Calculations on the splitting of surface-bound HI into hydrogen and iodine adatoms on the (111) face of iridium precovered with 13.6 fluorine atoms per square nanometer (1.03 nm² cell) with rev-vdW-DF2 yield a I-H distance in the transition state (breaking bond) of 1.77 Å, a magnitude of the transition state's imaginary frequency (rigid slab) of 671 cm-1, a net Bader charge on the adsorbate in the transition state of 0.66 e and a zero-point correction to the forward barrier of -0.07 eV. Calculations on the reaction HI* → H* + I* on Ru(0001) precovered with 2.9 tmm per nm² (1.02 nm² cell, tmm: trimethylenemethane) with rev-vdW-DF2 yield a I-H distance in the transition state (breaking bond) of 1.83 Å, a magnitude of the transition state's imaginary frequency (rigid slab) of 536 cm-1, a net Bader charge on the adsorbate in the transition state of -0.05 e and a zero-point correction to the forward barrier of -0.05 eV.